Calculated properties

MoTe4Br, neutral vacant Te site (Va_Te) (site 1 of 4) in a sheet, supercell size: 36 atoms, reference: pure elements
functional: PBE
remark: doubtful: it includes the strain energy of another functional's geometry
defect formation enthalpy ΔHf: 1.68 eV

Ti-Ru-Al compound TiRu2Al (space group P4/mmm), (110)-oriented surface, slab thickness = 10.7 Å
functional: r²SCAN
calculated energy band gap: 0.00 eV

silver aluminum oxide (space group P6_3/mmc), (11-20)-oriented surface, slab thickness = 7.2 Å
functional: PW91
ionisation energy: 5.24 eV

ordered GeSe0.5S0.5 (space group Pmc2_1), sheet, thickness of 3 layers
functional: rev-vdW-DF2
cleavage energy Ecl: 0.48 J/m^2

Mg3Zn2CdO6 (magnesium zinc cadmium oxide) (space group P31m)
functional: SevenNet-0 (machine-learned potential)
volume: 13.0 Å3/atom

Sn3Ge3N8 (space group R3), neutral Ge interstitial, 28-atom cell
functional: PBE+D3
calculated electronic gap between occupied and empty levels: 0.139 eV

L12 NbRu3
functional: WC
density of states N(E) averaged over approximately EF ± 0.4 eV: 1.112 states/eV per atom

LiAg2Br3 (lithium silver bromide) (space group Cmmm), (010)-oriented surface, slab thickness = 8.4 Å
functional: PBE
electron affinity χ: 3.97 eV

Ta4Fe4Bi3Sb (tantalum iron bismuth antimonide) (space group P-43m)
functional: PBEsol
directional harmonic mean hole mass ⟨1/mh*⟩⁻¹: 0.919 m_0
TaFeSb–TaFeBi mixing energy (F-43m endmembers as reference): 3.613 meV atom⁻¹

InNbSe2Te2 (space group P2/m), I substitutional on Te (I_Te), 12.5% I doping
functional: PBE+D3(BJ)
density of states N(E) averaged over approximately EF ± 0.4 eV: 0.404 states/eV per atom

ordered Na0.5Li0.5TaO3 (space group R3)
functional: PBEsol
directional harmonic mean hole mass ⟨1/mh*⟩⁻¹: 2.304 m_0
modulus of rigidity (Hill average): 81.84 GPa
modulus of elasticity (Hill average): 200.4 GPa
single-crystal elastic constant C11: 228.5 GPa
single-crystal elastic constant C12: 45.75 GPa
single-crystal elastic constant C13: 76.16 GPa

ordered PbZr0.5Ti0.5O3 (space group Amm2), (010)-oriented surface, slab thickness = 12.0 Å
functional: LDA
ionisation energy: 5.46 eV

WSiC2 (space group P6_3mc), (11-20)-oriented surface, slab thickness = 4.7 Å
functional: PBE
surface energy: 1.97 J/m^2

Pt-Sn compound PtSn, (10-10) film, ~7 Å thick, outermost Sn replaced by Pb
functional: PBEsol
WF: 4.01 eV

VMoB4 (space group Pmmm), Nb substituting for V, 1 in 4
functional: PBE
density of states N(E) averaged over approximately EF ± 0.4 eV: 0.448 states/eV per atom

Hf2TiN3 (hafnium titanium nitride) (space group Immm), (001)-oriented surface, slab thickness = 4.7 Å
functional: PBEsol
density of states N(E) averaged over approximately EF ± 0.2 eV: 0.721 states/eV per atom